Task: estimate the PET-OMat-S (machine-learned potential) result for CsRbNiI5 (space group Imm2) (remark: without LO-TO splitting).
Answer: maximum zone-center phonon frequency (no LO-TO splitting) 213 cm⁻¹

Task: estimate the rVV10 result for CuF6Rh (space group Cm, monoclinic) (remark: doubtful).
Answer: net magnetic moment μ 0.15 Bohr magnetons per atom

Task: estimate the rMS-RPBEl result for Co3Mn2Si (space group P6_3/mmc, hexagonal) (constrained to the Ti2Co3Si lattice).
Answer: calculated band gap 0.00 eV

Task: estimate the PBEsol result for CuGeO3 (space group R3c).
Answer: average DOS within approximately ±0.2 eV of the Fermi level 0.430 states/eV per atom, spin polarization near the Fermi level -95.00 % and highest spin magnetic moment among all atomic sites 0.619 Bohr magnetons